Calculated properties

## thermal ALD of TiN on N/Ti-terminated TiN(100) from Ti(N(CH3)2)3Cp, then (CH3)3CNH2, doses: 10 Pa for 2 s then 100 Pa for 10 s, with 5 s purges
a mean-field microkinetic model on RPBE//rev-vdW-DF2 (worse than guessing on published processes) results
remark: this model missed its lab check; the model lacks some of a nitride's states, so a lack of growth may be false; growth from the precursor alone may be false; the model has no sink for the precursor's carbon, so any that stays limits growth; no growth of TiN; that may be false, as this functional puts deposition too far uphill
net N growth per cycle at 100 °C: 0.00 atoms/nm²
net Ti growth per cycle at 100 °C: 0.00 atoms/nm²
net N growth per cycle at 200 °C: 0.00 atoms/nm²
net Ti growth per cycle at 200 °C: 0.00 atoms/nm²
net N growth per cycle at 300 °C: 0.00 atoms/nm²
net Ti growth per cycle at 300 °C: 0.00 atoms/nm²